α-Al2O3 (R-3c), interstitial Cu, charge +1
functional: r2SCAN
mean Bader charge per atom for 6 O atoms lying 2.1 Å from the defect center: -1.64 e
mean Bader charge per atom for 2 Al atoms lying 2.2 Å from the defect center: 2.50 e
mean Bader charge per atom for 6 Al atoms lying 2.8 Å from the defect center: 2.52 e
Bader partial charge q on one oxygen atom lying 3.3 Å from the defect center: -1.68 e

amorphous SiO$_{2}$ surface at a coverage of 4.1 OH per nm², surface O atom (bonded to H and Si; donating an H bond to O; level with the surface's top heavy atom; one of 2 alike)
functional: r2SCAN on r2SCAN+rVV10 geometries
remark: one small patch, and a learned potential made the glass; the surface is metastable, as it has a lower form
ground-state QTAIM charge of O: -1.52 e
final-state Bader charge of O, including the core-hole charge: -0.89 e
initial-state O 1s CLS range over like atoms (max − min): 0.27 eV